First-principles data

| Crystal | Symmetry | Case | Method | Result |
|---|---|---|---|---|
| CsCl-type RhIn | Pm-3m | -2% biaxial strain in the (001) plane | HSE06 | lowest optical phonon frequency at Γ (imaginary shown as negative) 169.3 cm^-1 |
| Cu4KNb2S8Tl | Pm | - | PBEsol | average ε∞ 6.520; n∞ (orientational average) 2.553 |